Simulation summary

individual Ag atom on a free-standing 1H-WSe2 membrane with a single-atom W vacancy | r²SCAN+rVV10 (remark: not checked against measurements; leaving the opening costs more) | Ea for penetration of the sheet from above, from the landing site: 0.04 eV | through-layer migration barrier for an atom landing on the lower face, relative to its landing site: 0.04 eV
Co adatom on Cl-precovered, Si-terminated CoSi2(111) (8.1 Cl/nm²), supercell area of 1.12 nm² | rev-vdW-DF2 (remark: this method missed its lab check on clean surfaces; the surface itself rearranges) | formation energy with solid elemental Co as reference: 0.36 eV | adsorption energy difference from the bare surface (positive if weaker): 0.60 eV